- polar orthorhombic HfO<sub>2</sub>, aluminum hopping between interstitial positions, q = +3: r2SCAN meta-GGA (remark: 1 of the search's elastic bands or relaxations gave no result, which could hide a lower path; this method missed its lab check) migration barrier along [0 0 1] 2.13 eV
- ordered zinc-blende In<sub>0.5</sub>Ga<sub>0.5</sub>As, silicon hopping between interstitial positions, q = +2: HSE06 hybrid DFT migration barrier in the (0 0 1) plane 0.89 eV
- 3C-SiC, palladium hopping between interstitial positions, q = 0: r2SCAN meta-GGA barrier to long-range migration in three dimensions 1.86 eV
- zinc-blende BN, arsenic hopping between interstitial positions, q = -1: HSE06 hybrid DFT barrier to long-range migration in three dimensions 6.89 eV
- θ-Al<sub>2</sub>O<sub>3</sub>, vacancy-mediated nitrogen diffusion on the oxygen sublattice, q = +1: r2SCAN meta-GGA migration barrier along [0 1 0] 2.97 eV, highest saddle-point energy for solute jumps 2.57 eV, upper-bound estimate of the (1 0 0) in-plane migration energy barrier 3.48 eV, upper-bound migration barrier for 3D percolation 3.68 eV
- anatase TiO<sub>2</sub>, silver hopping between interstitial positions, q = +2, unpaired electrons: 1: r2SCAN meta-GGA barrier to long-range migration in three dimensions 0.98 eV
- zinc-blende AlAs, gold hopping between interstitial positions, q = +1: HSE06 hybrid DFT E<sub>mig</sub> for diffusion in three dimensions 0.18 eV